Simulation summary

a free-standing (100) film of 8 cation layers cut from brookite (Pbca) TiO2 (indexed on a 9.2 × 5.4 × 5.1 Å cell, bare) was studied in one-shot HSE06 on r2SCAN+rVV10 orbitals and geometries (remark: not checked against measurements; these methods wrongly put other TiO2 phases below rutile), where its energy relative to the bulk rutile (P42/mnm) phase equals 169.2 meV per cation and its energy of the crystal that it was cut from relative to the bulk rutile (P42/mnm) phase equals -42.7 meV per cation.